Computed values

tetragonal Bi4 La2 Zn1 [P-4m2, #115] | isotropic Eliashberg theory in PBEsol, with spin-orbit coupling | superconducting temperature by isotropic Eliashberg theory, with spin-orbit coupling 0.0 K